bare tetragonal SrTiO3(001), TiO2-ended, ordered monolayer of C6H6O (R-OH → RO* + H*, R = phenyl, H* on a surface anion), coverage 4.95 molecules nm⁻², 3 per surface cell by r2SCAN+rVV10 on rev-vdW-DF2 geometries (remark: this kind of calculation missed its lab check; such changes were mostly too negative) => work function shift relative to the uncoated surface, from the vacuum potential step in the absence of band bending -0.34 eV
bare m-HfO2(001) surface, surface Hf atom (bonded to 6 O, and to O of the adsorbate; 1.1 Å below the adsorbate-free surface's top heavy atom) beside intact adsorbed hexafluoroacetylacetone (enol), θ = 0.95 nm⁻² by r2SCAN on r2SCAN+rVV10 geometries (remark: the surface is metastable, as it has a lower form; at best metastable, as a reacted form is lower; a bond of the surface opens) => ground-state q_Bader(Hf) 2.65 e, QTAIM charge of Hf in the presence of the core hole, including the hole's charge 2.80 e
tetragonal (P42/nmc) ZrO2 with Al on 12.5% of the cation sites and compensating vacancies on 3.12% of the O sites, clamped to the polar phase's (001) plane at -2% biaxial strain, in its own lowest orientation, one quasi-random Zr28Al4O62 cell by r2SCAN+rVV10 (remark: the tetragonal cell is distorted, and is tetragonal only on average) => mean Bader net atomic charge on aluminum 2.58 e, mean Bader net atomic charge on zirconium 2.69 e, mean Bader net atomic charge on oxygen -1.38 e
C-type scandium(III) oxide, H interstitial defect (H_i), net magnetization 0 μB (q = +1), 1 μB (q = 0) by DFT-HSE06 (remark: one charge is never the lowest (negative U); one vibration describes it poorly; from an extrapolated curve; such values missed their lab check) => electron–phonon coupling strength (Huang–Rhys factor) in charge state 0, from the geometry of charge state +1 52